DFT results

Formula  Space group  Functional  Remark  Formation energy [eV per atom]
PtLi2K2O4  C2/m  SevenNet-0 (machine-learned potential)  -  -1.33
ZrZn6O8  Fm-3m  DFT-PBEsol  -  -1.68
Lu3H3I2ClBr3  Cm  HSE06+D3(BJ)  -  -1.75
Pt3STe5  R3  DFT-r2SCAN  doubtful: it includes the strain energy of another functional's geometry  -0.41
LuLa3O6  P3m1  DFT-PBEsol  -  -3.45
NiAgY  Imma  r2SCAN+rVV10  -  -0.18
MgCa4Te3S2  Imm2  DFT-PBEsol  -  -1.65
Al2LaCaSi2  P-3m1  DFT-PBEsol  -  -0.52
Ti6SnTe2  P-62m  PET-OMat-S (machine-learned potential)  -  -0.36
MgIn2Te4  P-42m  BLYP  -  -0.60
HgMgSe2  Pmn2_1  AM05  -  -0.71
Mg2Sb2S4BrCl  Cm  vdW-DF3-opt1  -  -1.13
AuInSb2  Pmm2  DFT-HSE06  doubtful: it relaxed to a cell whose proportions differ from the given one's by over 8%  0.14
CuPdTiHf  P4mm  mBEEF  -  -0.43
NbTi2CN2  Imm2  PET-OMAD-S (machine-learned potential)  -  -1.47
InGaZnO4 (IGZO)  Imma  DFT (LDA)  -  -1.86
Sn3Pb5  P-43m  vdW-DF-cx  -  0.26
Mo4W2TaHf  P4/mmm  DFT-PBEsol  -  -0.10
KAuO2 (potassium aurate)  Cmcm  SevenNet-0 (machine-learned potential)  -  -0.84
anti-ReO3-type sodium nitride  -  DFT-r2SCAN  -  0.20
Sn2MgO3  Pmm2  WC  doubtful: it includes the strain energy of another functional's geometry  -1.59
SnRh6W  P4/mmm  PET-OMat-S (machine-learned potential)  -  -0.31
AlRh7  Fm-3m  SCAN  doubtful: it includes the strain energy of another functional's geometry  -0.31
NiCuRu2  Pmm2  MS1  doubtful: it includes the strain energy of another functional's geometry  0.16
ZnCuLi3Hf  R3m  DFT (LDA)  doubtful: it includes the strain energy of another functional's geometry  0.08
Ti4WCo3  P4/mmm  PET-OMat-S (machine-learned potential)  -  -0.29
Hg2STe  I-42d  PET-MAD-S 1.6 (machine-learned potential)  -  -0.20
AgK5O2Po  P4/mmm  DFT-PBEsol  -  -0.97
CuAu-type GaInP2  -  MS2  doubtful: it includes the strain energy of another functional's geometry  -0.30
C-type lutetium pyrosilicate  -  DFT-HSE06  -  -3.40
AgKH2F4  I422  DFT-HSE06  -  -1.87
CdAgKSe2  P2/c  vdW-DF3-opt2  doubtful: it includes the strain energy of another functional's geometry  -0.63